First-principles data

| formula | symmetry | case | theory | remark | result |
|---|---|---|---|---|---|
| Na3TlI4 | No. 65 | - | HSE | doubtful: it includes the strain energy of another functional's geometry | enthalpy of formation -1.28 eV per atom |
| Al2BPAs2(11-20) slab | No. 156 | 3.7 Å thick film | r²SCAN | - | calculated direct band gap 1.241 eV |